{"formula": "monoclinic intermetallic PdPt3Au", "sg": "No. 12", "xc": "r2SCAN", "E_f [eV per atom]": 0.04}
{"formula": "C12H10N2O4SZn", "sg": "C2/c", "xc": "r2SCAN+rVV10 shifted to the HSE06 gap", "principal index of refraction at λ = 589 nm with vibration direction 43° from c": 1.72, "refractive index at 589 nm for light polarized along b": 2.00, "refractive index n at 38° from [100] (λ = 589 nm)": 2.26}
{"formula": "Cu(NO3)2·6H2O", "sg": "P-1", "measured": "formation enthalpy -2110 kJ/mol for Cu(NO3)2(H2O)6 (298.15 K)", "xc": "r2SCAN+U+rVV10", "E_f [eV per atom]": -0.90}
{"formula": "triclinic barium hexafluoroantimonate (BaSb2F12)", "sg": "No. 2", "xc": "r2SCAN+rVV10", "B/G ratio": 1.60, "longitudinal speed of sound [km s⁻¹]": 3.23, "shear-wave speed c_s [km s⁻¹]": 1.89, "v_m [km s⁻¹]": 2.09, "θ_Debye [K]": 259, "minimum lattice thermal conductivity [W/(m K)]": 0.67}
{"formula": "Pd2MnIn", "sg": "Fm-3m", "xc": "r2SCAN", "net magnetization [T]": 0.80, "spin polarisation at the Fermi level [%]": -18}
{"formula": "orthorhombic Rb2Ni3Se4 (rubidium nickel selenide)", "sg": "No. 70", "xc": "r2SCAN", "compression modulus [GPa]": 25}
{"formula": "trigonal RbKPuCl6 (rubidium potassium plutonium chloride)", "sg": "No. 163", "xc": "HSE06", "theoretical bandgap energy [eV]": 2.88}
{"formula": "RbSmS4", "sg": "P4/nbm", "xc": "r2SCAN+rVV10", "hole effective mass m_h* in the (001) plane [m0]": 0.33}
{"formula": "Sn3B4O9", "sg": "P21/c", "xc": "HSE06", "theoretical minimum direct band gap [eV]": 3.71, "theoretical E_gap with SO coupling [eV]": 3.68, "theoretical SOC-corrected minimum direct gap [eV]": 3.70}
{"formula": "Ba2GeSb2", "sg": "C2/m", "xc": "r2SCAN+rVV10", "interband part of Im ε(ω) at a photon energy of 0.5 eV": 8.4, "interband part of Im ε(ω) at a photon energy of 0.75 eV": 9.6, "interband part of Im ε(ω) at a photon energy of 1 eV": 7.8, "interband part of Im ε(ω) at a photon energy of 1.25 eV": 7.8, "interband part of Im ε(ω) at a photon energy of 1.5 eV": 11, "interband part of Im ε(ω) at a photon energy of 2 eV": 14}
{"formula": "Y6Ge2Te3S", "sg": "C2/m", "xc": "r2SCAN+rVV10", "worst-axis resistivity scaling figure of merit ρ_0 × λ [×10⁻¹⁶ Ω m²]": 41.4}
{"formula": "rhombohedral intermetallic Sr2Mg3In", "sg": "No. 166", "xc": "r2SCAN", "average Sr Bader charge [e]": 1.21, "average Mg Bader charge [e]": -0.04, "average In Bader charge [e]": -2.29}
{"formula": "triclinic C10H20MgO12", "sg": "No. 2", "xc": "r2SCAN+rVV10", "d_NN(H–O) [Å]": 0.97, "d_NN(H–C) [Å]": 1.08, "d_NN(C–O) [Å]": 1.26, "d_NN(Mg–O) [Å]": 2.04}
{"formula": "monoclinic NaSn(AsO4)(CO3)", "sg": "No. 4", "xc": "r2SCAN", "d_NN(C–O) [Å]": 1.22, "d_NN(As–O) [Å]": 1.67, "d_NN(Sn–O) [Å]": 2.02, "d_NN(Na–O) [Å]": 2.36}
{"formula": "hexagonal intermetallic LaAg2", "sg": "No. 191", "xc": "r2SCAN", "CIELAB lightness": 82, "color coordinate a*": -3, "b* (CIELAB color)": 9, "C* (CIELAB color)": 10}
{"formula": "CoAs", "sg": "P63/mmc", "xc": "r2SCAN", "occupation n_3d per Co atom": 8.0, "E_F-referenced center of mass of the occupied Co 3d partial DOS [eV]": -2.02, "occupation n_4s per As atom": 1.7, "E_F-referenced center of mass of the occupied As 4s partial DOS [eV]": -11.92, "occupation n_4p per As atom": 3.6, "E_F-referenced center of mass of the occupied As 4p partial DOS [eV]": -4.46}